{"compound": "diamond cubic silicon(111) surface", "system": "19.0 Å film, hydrogen-capped", "method": "PBE", "ionization energy [eV]": 4.73}
{"compound": "Ga2AlAs2Sb(100) surface", "space_group": "I-4m2", "system": "8.4 Å film", "method": "PBE+D3(BJ)", "ionization energy [eV]": 4.78}